First-principles data

Compound, Symmetry, Case, Theory, Remark, Quadrupole coupling constant e²qQ/h of ⁷⁵As [MHz], N↑ − N↓ in the atom's Voronoi cell [electrons]
zinc-blende GaAs, F-43m, "Sn on As's site, charge 0, spin 1/2, about C1 symmetry, nucleus: As with 4 Ga at 2.43 to 2.46 Å, 4.09 Å from the atom with the most spin", DD-PBE0 on HSE06 geometries, probably depends on the cell's size; sensitive to the k-mesh, 8.70, 0.024